Simulation summary

| formula | symmetry | system | theory | remark | result |
|---|---|---|---|---|---|
| NiCl2 (10-14) surface | - | top Ni atom (originally bonded to 5 Cl) carrying 1 PMe3, surface area of 1.44 nm² per cell | r²SCAN+rVV10 | - | Bader atomic charge of Ni 0.99 e; sum of the Bader charges of the ligands 0.29 e; outward movement of the Ni atom 0.31 Å; minimum bond length of the Ni atom to the surface 2.38 Å; number of bonds anchoring the nickel atom to the surface that remain 5 |
| clean NiO(100) | - | top Ni atom (originally bonded to 5 O) carrying 1 HCOO (the surface has 1 H on its O atoms), surface area of 1.38 nm² per cell | r²SCAN+rVV10 | - | Bader atomic charge of Ni 1.28 e; sum of the Bader charges of the ligands -0.73 e; outward movement of the Ni atom 0.12 Å; minimum bond length of the Ni atom to the surface 2.03 Å; number of bonds anchoring the nickel atom to the surface that remain 4 |
| ferroelectric orthorhombic zirconia | - | Zr-site Ni (NiZr) | r2SCAN | - | Bader charge of the Ni atom in charge state +2 1.53 e; Bader charge of the Ni atom in charge state +1 1.57 e; Bader charge of the Ni atom in charge state 0 1.55 e; Bader charge of the Ni atom in charge state -1 1.46 e; Bader charge of the Ni atom in charge state -2 1.33 e; Bader charge of the Ni atom in charge state -4 0.39 e |
| 2H-molybdenum disulfide | P63/mmc | Ni in an interstitial position (Ni(i)) | r²SCAN+rVV10 | - | Bader charge of the Ni atom in charge state +1 0.50 e; Bader charge of the Ni atom in charge state 0 0.42 e |
| zinc-blende InP | F-43m | interstitial Ni | r²SCAN+rVV10 | - | Bader charge of the Ni atom in charge state +1 0.20 e; Bader charge of the Ni atom in charge state 0 0.02 e |
| cubic boron arsenide | F-43m | B-site Ni (NiB) | r2SCAN | - | Bader charge of the Ni atom in charge state +1 0.05 e; Bader charge of the Ni atom in charge state 0 0.03 e; Bader charge of the Ni atom in charge state -2 -0.11 e |
| InAl7N8 | Cm | Ni in an interstitial position (Ni(i)), alloy with ordered site occupancies | r2SCAN | - | Bader charge of the Ni atom in charge state +2 0.80 e; Bader charge of the Ni atom in charge state +1 0.28 e; Bader charge of the Ni atom in charge state 0 -0.40 e |
| 3C-silicon carbide | F-43m | C-site Ni (NiC) | r2SCAN | this charge state isn't settled | Bader charge of the Ni atom in charge state +2 -0.80 e; Bader charge of the Ni atom in charge state 0 -1.82 e |
| silicon-I | - | substitutional Ni impurity (NiSi) | r2SCAN | may be far off, from a poor partition | Bader charge of the Ni atom in charge state 0 -0.63 e; Bader charge of the Ni atom in charge state -1 -0.67 e |
| GaAl7N8 | Cm | Al-site Ni (NiAl), alloy with ordered site occupancy, 2a crystallographic site with 4 adjacent nitrogen atoms, 1.90 Å away on average | r2SCAN | - | Bader charge of the Ni atom in charge state +2 1.21 e; Bader charge of the Ni atom in charge state +1 1.20 e; Bader charge of the Ni atom in charge state 0 1.19 e; Bader charge of the Ni atom in charge state -1 1.02 e; Bader charge of the Ni atom in charge state -2 0.54 e |
| rutile titanium dioxide | - | Ti-site Ni (NiTi) | r2SCAN | - | Bader charge of the Ni atom in charge state 0 1.62 e; Bader charge of the Ni atom in charge state -1 1.53 e; Bader charge of the Ni atom in charge state -2 1.38 e |
| alpha-aluminum fluoride | R-3c | Al-site Ni (NiAl) | r2SCAN | - | Bader charge of the Ni atom in charge state +1 1.93 e; Bader charge of the Ni atom in charge state -1 1.52 e |
| B3 aluminum phosphide | - | Ni in an interstitial position (Ni(i)) | r2SCAN | - | Bader charge of the Ni atom in charge state +2 0.37 e; Bader charge of the Ni atom in charge state +1 0.19 e; Bader charge of the Ni atom in charge state 0 -0.06 e |
| ferroelectric lithium niobate | R3c | Ni in an interstitial position (Ni(i)) | r2SCAN | - | Bader charge of the Ni atom in charge state +4 1.51 e; Bader charge of the Ni atom in charge state +2 1.23 e; Bader charge of the Ni atom in charge state +1 0.90 e; Bader charge of the Ni atom in charge state 0 0.44 e |
| ScAl7N8 | Cm | Ni in an interstitial position (Ni(i)), alloy with ordered site occupancies | r2SCAN | - | Bader charge of the Ni atom in charge state +3 0.86 e; Bader charge of the Ni atom in charge state +2 0.74 e; Bader charge of the Ni atom in charge state +1 0.29 e; Bader charge of the Ni atom in charge state 0 -0.25 e; Bader charge of the Ni atom in charge state -1 -0.94 e; Bader charge of the Ni atom in charge state -2 -1.45 e |
| tetragonal PbTiO3 | P4mm | Ni on Pb's site | r2SCAN | - | Bader charge of the Ni atom in charge state 0 1.02 e; Bader charge of the Ni atom in charge state -1 0.78 e |
| NiF2 (110) surface | - | top Ni atom (originally bonded to 5 F) carrying 2 Cl (the surface has 2 F fewer), surface area of 1.20 nm² per cell | r²SCAN+rVV10 | a state may be metastable | Bader atomic charge of Ni 1.34 e; sum of the Bader charges of the ligands -1.08 e; outward movement of the Ni atom 0.06 Å; minimum bond length of the Ni atom to the surface 1.98 Å; number of bonds anchoring the nickel atom to the surface that remain 3 |
| 2H-tungsten disulfide | P63/mmc | Ni in an interstitial position (Ni(i)) | r²SCAN+rVV10 | - | Bader charge of the Ni atom in charge state +1 0.48 e; Bader charge of the Ni atom in charge state 0 0.39 e |
| alpha-germanium | - | substitutional Ni impurity (NiGe) | r2SCAN | - | Bader charge of the Ni atom in charge state 0 -0.19 e; Bader charge of the Ni atom in charge state -1 -0.20 e; Bader charge of the Ni atom in charge state -2 -0.30 e |